| Compound | Case | Theory | Remark | Log10 of the rate constant of the reaction from the adsorbed state in s⁻¹ (400 °C) |
|---|---|---|---|---|
| W(110) (clean surface) | reaction MoCl5 → MoCl4* + Cl* at a full inhibitor layer of pentanenitrile (bound by BuCN → C5H8N* + ½ H2; 2.7 per nm²), cell footprint 1.48 nm², gas pressure set to 10 Pa | transition-state theory on rev-vdW-DF2//r2SCAN+rVV10 | not checked against measurements; an unconfirmed saddle; the inhibitors move aside, over an unknown barrier; with estimated vibrations | 11.7 |